Simulation summary

| compound | symmetry | system | theory | remark | result |
|---|---|---|---|---|---|
| (010) TaVH surface | Fdd2 | 6.8 Å slab | GGA-PBE | - | mean density of states in a window of roughly ±0.2 eV centred on EF 0.781 states/eV per atom |
| Ca2SrPBi | - | (110)-cut slab, ≈9-Å-thick layer with the outermost Bi substituted by As, indices in the ordered crystal's lattice basis | GGA-PBE | - | IP 3.41 eV |
| ordered Cd0.5Zn0.5SnO3 | R3 | - | MACE-MPA-0 (machine-learned potential) | - | Voigt–Reuss–Hill shear modulus 35.57 GPa; Hill-averaged Young's modulus 97.73 GPa; elastic stiffness coefficient c11 248.1 GPa; elastic stiffness coefficient c12 124.5 GPa; elastic stiffness coefficient c13 74.91 GPa; elastic stiffness coefficient c33 162.1 GPa |
| lead(II) titanate | Cmm2 | N dopant on an O site (N_O) (2-fold site), +1% (110) epitaxial strain, dopant fraction 1/18 | GGA-PBE | - | cell parameter a 5.406 Å; unit-cell edge length b 5.481 Å; cell parameter along the c axis 4.802 Å; ⟨d⟩ from the doped site to its 2 NNs 2.039 Å; volume change per atom -0.156 % |
| (100) Co6Pd surface | C2/m | 8.4 Å slab | GGA-PBE | - | magnetization M 1.58 Bohr magnetons per atom |
| palladium diphosphide | C2/c | - | GGA-PBEsol | - | ΔEf -0.47 eV/atom |
| LaAuSn | P63mc | Li dopant on an Au site (Li_Au), 16.7% Li-doped, under +1.2% (0001) epitaxial strain | GGA-PBEsol | - | cell parameter a 4.810 Å; cell parameter along the c axis 7.629 Å; ⟨d⟩ from the doped site to its 7 NNs 3.046 Å; volume change per atom -0.045 % |
| HfZr2CN2 | P3m1 | neutral interstitial H atom (H_i), relative to the pure elements, supercell of 24 atoms | GGA-PBEsol | doubtful: it includes the strain energy of another functional's geometry | formation energy 1.17 eV |
| ordered Hf0.5Zr0.5GeO4 | I-4m2 | - | SevenNet-l3i5 (machine-learned potential) | - | incompressibility 197 GPa |
| LiPSe2 | Cc | I dopant on a Se site (I_Se) (2-fold site), +2.4% biaxial strain in the (100) plane (indexed on the ordered cell), 1 in 16 | GGA-PBE | - | cell parameter a 12.40 Å; unit-cell edge length b 5.703 Å; cell parameter along the c axis 5.667 Å; ⟨d⟩ from the doped site to its 2 NNs 2.935 Å; volume change per atom 0.304 % |
| NbSiP | P4/nmm | neutral Si vacancy defect (v_Si), 24-atom simulation cell | r2SCAN meta-GGA | - | mean density of states in a window of roughly ±0.4 eV centred on EF 0.311 states/eV per atom |
| ellisite (Tl3AsS3) | - | - | GGA-PBEsol | - | ω_max(Γ) of the simulation cell 342.1 cm^-1 |